Simulation summary

SrPb2SnCl8 in Pmmm; r2SCAN+rVV10; electron effective mass 0.46 m_e
K2BaUSe4 in P2/m; r2SCAN+rVV10; electron effective mass 2.80 m_e
WP4O13 in P-1; r2SCAN+rVV10; electron effective mass 2.40 m_e
AgBS2O8 in P4/ncc; r²SCAN; electron effective mass 0.71 m_e